DFT results

At the DFT (LDA) level, the (001) Cr₄SnS₈ surface in F4̄3m (slab thickness = 5.0 Å) shows a WF of 5.22 eV.
At the DFT-PBEsol level, the (100) Sr₂Sb surface in I4/mmm (slab thickness = 7.4 Å) shows a WF of 2.69 eV.
At the DFT-r2SCAN level, F substituting for O (site 8 of 9) in Al2O3 in Pm (1 in 18) shows a substitution energy of 2.95 eV.
According to DFT-PBEsol, neutral In on the Au site (8-fold site) in Ca₃Au₄Zn₂In₂ in P3̄m1 (33-atom cell, chemical potentials of the pure elements) (remark: doubtful) has a defect formation enthalpy ΔHf of 0.98 eV.
At the PET-OMat-S (machine-learned potential) level, Pd-site Ag (7-fold site) in Sr₃PtPd₈ in C2/m (1/24 substitution) shows a substitution energy of 0.23 eV.
According to DFT-r2SCAN, the (010) Ga₃Al₂P₄Sb surface in Imm2 (slab thickness = 5.9 Å) has a calculated band gap Eg of 0.00 eV.
According to DFT-r2SCAN, CaCo₂SiP in I4mm has an average volume per atom of 14.2 Å^3/atom.
At the DFT-HSE06 level, RbKAuAs in Ama2 (remark: doubtful: it includes the strain energy of another functional's geometry) shows a ΔEf of -0.53 eV atom⁻¹.
At the DFT-r2SCAN level, the (100) MoRh₄Pt₄ surface in I4/mmm (slab thickness = 4.1 Å) shows a γ_surf of 2.46 J/m2.
According to SG4, the (100) surface of Au4Ag3Sn2 in C2/m (17.5 Å film) has a calculated band gap Eg of 0.00 eV.
At the HISS level, Ta₃MnRu₂ in P4/mmm shows a calculated band gap Eg of 0.00 eV.
At the SOGGA level, neutral H at an interstitial site in Mg₃AlB₈ in P6/mmm (48 atoms per supercell) shows an electronic density of states near the Fermi level (within about 0.4 eV) of 0.171 states/eV per atom.